Simulation summary

Formula & observed & Theory & Remark & Result \\
\hline
film of orthorhombic SiSe2 (010) on zinc-blende ZnTe (110) & - & r2SCAN+rVV10 with HSE06 band edges & - & valence band offset (film relative to the substrate) -0.94 eV; conduction band offset (film relative to the substrate) -0.32 eV \\
Cmcm ZrTe5(010) on Fddd BaAu2P4(011) & - & r2SCAN+rVV10 & - & shortest interfacial contact distance 2.53 Å; interface dipole potential -0.59 eV \\
rutile-structured SiO2 (100)–Ag (001) interface & Ag on SiO2 (amorphous): Schottky barrier for electrons 4.2 eV (typical value) & r2SCAN+rVV10 with HSE06 band edges & - & electron Schottky barrier 2.02 eV \\
P4/nmm Ba2OTe(001) on Ia-3 In2O3(100) & - & r2SCAN+rVV10 with HSE06 band edges & - & valence band offset (film relative to the substrate) 1.82 eV; conduction band offset (film relative to the substrate) 1.63 eV \\
N-terminated ε-TaN-structured TaN (11−21)–Sn (100) interface & - & r2SCAN+rVV10 & - & W_sep 1.47 J m⁻²; work of adhesion (capped at twice the metal surface energy) 1.19 J m⁻²; contact angle (CA) 0 deg; metal–substrate distance 2.13 Å \\
a-ScO1.29N0.14 deposited on 1L-MoS2 & - & dielectric-dependent PBE0 & a learned potential made the glass; this method failed its lab check & calculated E_g,ins 5.055 eV \\
crystalline Nb3Re on amorphous HfO2 with 4.5 O/nm² between them & - & r2SCAN & a learned potential made the glass & work function of the separated electrode 5.178 eV; unrelaxed work of separation 3.651 J m⁻² \\
1T-PtTe2 (0001) on top of cubic TiRu (100) & - & r2SCAN+rVV10 & - & W_sep 2.18 J m⁻²; shortest interfacial contact distance 2.63 Å; Φ(film) − Φ(substrate) 0.42 eV \\